| compound | case | theory | remark | result |
|---|---|---|---|---|
| interstitial O near the a-Al2O3/a-In3GaZn2O8 interface | on the a-Al2O3 side, 1.3 Å from interface 1, bonds: 2 O at charge +2, 3 Al at charge -2 | r2SCAN meta-GGA | one site in one model; the glass itself may hold the carrier; includes a wider rearrangement of the stack; the defect moves or rebonds away from this site; not converged with the cell's size; its depth differs with its charge; the same calculation in HSE06 missed its lab check | (0/-2) charge transition level above the a-In3GaZn2O8 VBM 0.75 eV |
| an O vacancy with 2 N in place of 2 O beside it near the interface of amorphous HfO2 on amorphous In3GaZn2O8 | 0.1 Å into the amorphous HfO2 from interface 1 | r2SCAN meta-GGA | one site in one model; the glass itself may hold the carrier; involves a charge at which two N have bonded as N2 or its anion; the defect moves or rebonds away from this site; the same calculation in HSE06 missed its lab check | (+5/+3) charge transition level above the a-In3GaZn2O8 VBM 0.34 eV |